DFT results

At the LDA level, ordered Sr0.5Ca0.5RuO3 (space group I-42m, no. 121) (remark: doubtful: it includes the strain energy of another functional's geometry) shows an energy of mixing from SrRuO3 and CaRuO3 in the I4/mcm structure of 4.063 meV/atom.